Simulation summary

TASK gives a C vacancy with added 2 H near the interface of SiO2 on the polar faces of 4H-SiC (4H-SiC(0001) Si-face/SiO2, interface no. 1, 3.8 Å on the semiconductor side) (remark: one site in one model; the same calculation in HSE06 missed its lab check) a position of the +2/+1 charge transition level relative to the valence-band maximum of 4H-SiC of 1.15 eV, a position of the +1/0 charge transition level relative to the valence-band maximum of 4H-SiC of 1.28 eV and a position of the 0/-2 charge transition level relative to the valence-band maximum of 4H-SiC of 2.71 eV.